DFT results

| Crystal | Space group | System | Theory | Remark | Result |
|---|---|---|---|---|---|
| Co2HfSi2 | I4/mmm | at 6 GPa | PBEsol | without LO-TO splitting | maximum zone-center phonon frequency (no LO-TO splitting) 563 cm^-1 |
| Pd3FeAg2 | P4/mmm | - | PBEsol | doubtful: it relaxed to a cell whose proportions differ from the given one's by over 8% | computed band gap 0.00 eV |